Calculated properties

Within r2SCAN+rVV10, Fe(110) bonded to wolframite-type InTaO₄(010) (remark: this method failed a lab check: a work of adhesion's change between two substrates) is found to have an ideal work of separation of 2.16 J/m^2, an adhesion work (no more than twice the surface energy of the metal) of 2.16 J/m^2 and a wetting angle of 104 deg.
TaMoN(001) on a tetragonal ZrO₂(001) substrate was studied in r2SCAN+rVV10 (remark: this method failed a lab check: work of separation), where its ideal work of separation equals 2.44 J/m^2.
P42/nmc ZrO2(101) on I41/amd YVO4(100) was studied in r2SCAN+rVV10, where its ideal work of separation equals 1.25 J/m^2, its shortest interatomic distance across the interface equals 2.10 Å and its interface dipole (ID) equals -0.336 eV.
BaS(100) on an Y₆WO₁₂(011̄2) substrate, fit 2 was studied in r2SCAN+rVV10, where its ideal work of separation equals 0.931 J/m^2, its shortest interatomic distance across the interface equals 2.54 Å and its interface dipole (ID) equals 1.25 eV.
AlInAs₂(001) [zincblende (100)] on a SrSnO₃(010) substrate was studied in r2SCAN+rVV10, where its ideal work of separation equals 1.49 J/m^2, its shortest interatomic distance across the interface equals 2.18 Å and its interface dipole (ID) equals -0.0401 eV.
P63mc ZnO(10-10) on Pca21 HfO2(100), fit 2 was studied in r2SCAN+rVV10, where its ideal work of separation equals 1.45 J/m^2, its shortest interatomic distance across the interface equals 1.93 Å and its interface dipole (ID) equals -0.845 eV.
Within r2SCAN+rVV10, SnO₂(100) on a Nb₂O₅(001) substrate, fit 2 is found to have an ideal work of separation of 1.00 J/m^2, a shortest interatomic distance across the interface of 1.99 Å and an interface dipole (ID) of -0.147 eV.
Within r2SCAN+rVV10, Ni₂B(110) on a monoclinic HfO₂(111̄) substrate (remark: this method failed a lab check: work of separation) is found to have an ideal work of separation of 1.80 J/m^2.